formula & case & theory & remark & result \\
\hline
non-crystalline InGaZnO4 & metal atom (of those within 4 Å) whose 1s level changes most at interstitial H (charge +1) & HSE06 on r2SCAN geometries & such values missed their lab check; a learned potential made the glass; some sites include a lasting rearrangement of the glass & ⁷¹Ga nuclear quadrupole coupling constant C_Q (mean absolute value, 26 sites with Ga in that position) 17.9 MHz; minimum magnitude of C_Q(⁷¹Ga) over 26 such Ga sites 9.4 MHz; ⁷¹Ga QCC magnitude (C_Q), max. of 26 sites where the metal is Ga 31.1 MHz; ⁷¹Ga NMR C_Q magnitude spread (1σ, 26 sites where that atom is Ga) 5.3 MHz; mean ⁷¹Ga NQCC magnitude C_Q, averaged over the 18 sites bonded to 4 O 18.0 MHz \\
amorphous indium gallium zinc oxide with an atomic ratio of In:Ga:Zn = 2:1:1 & nearest metal to an H on metal at an O vacancy holding one H (charge -1; with two electrons trapped on metals) & HSE06 on r2SCAN geometries & such values missed their lab check; a learned potential made the glass; most sites may ionize in a larger cell; some sites aren't minima in HSE06; some sites include a lasting rearrangement of the glass; most sites are probably less stable than at charge +1 & ⁷¹Ga nuclear quadrupole coupling constant C_Q (mean absolute value, 10 sites with Ga in that position) 21.4 MHz; minimum magnitude of C_Q(⁷¹Ga) over 10 such Ga sites 14.2 MHz; ⁷¹Ga QCC magnitude (C_Q), max. of 10 sites where the metal is Ga 28.9 MHz; ⁷¹Ga NMR C_Q magnitude spread (1σ, 10 sites where that atom is Ga) 5.5 MHz \\